Crystal & Symmetry & Method & net magnetic moment μ [μB/atom] \\
\hline
Li2MnScO4 & P-1 & DFT-r2SCAN & 0.0 \\
ThMnO & P4/nmm & r2SCAN+rVV10 & 0.0 \\
Ca3Fe2O6 & I4/mmm & DFT-PBE & 0.0 \\
K2MnCl4 & I-42m & r2SCAN+U & 0.7 \\